When C* on Mo(110) with 6.2 pre-adsorbed I* per nm² (surface cell area 1.12 nm²) is calculated with rev-vdW-DF2, the nearest surface Mo distance from adsorbate C is 1.98 angstrom.